Calculated properties

| Crystal | Space group | System | Method | Remark | Result | experiment |
|---|---|---|---|---|---|---|
| zinc oxide | P3m1 | +2.4% biaxial strain in the (0001) plane | HSE | - | calculated smallest valence-to-conduction band gap at the same k-point 2.346 eV; E_strained − E_unstrained 10.61 meV/atom; mean biaxial stress (tension positive) 5.839 GPa | unstrained ZnO (P63mc): band gap 3.25 eV (direct) |
| SrCa3SiGeO8 | C2 | - | MACE-MPA-0 (machine-learned potential) | - | atomic volume 14.6 Å³/atom | - |
| Sc₃Ba₃Ge₂SbO₁₄ | P321 | - | SevenNet-l3i5+D3(BJ) (machine-learned potential) | without LO-TO splitting | top zone-centre optical mode 776 cm⁻¹ | - |
| Pt₂ZrS₂Se₄ | P3m1 | - | rev-vdW-DF2 | - | calculated energy band gap 0.00 eV | - |